Simulation summary

Task: estimate the r²SCAN result for neutral hafnium on the tin site (Hf_Sn) in Hf₆RhSn₂ (No. 189) (27-atom cell).
Answer: avg. 1NN radial relaxation around the defect (+ outward, − inward) 0.035 Å and largest displacement of a host atom 0.133 Å

Task: estimate the GGA-PBEsol result for the SrLaTeSe (112̄0) surface (No. 160) (11.0 Å film).
Answer: theoretical VBM–CBM gap 0.00 eV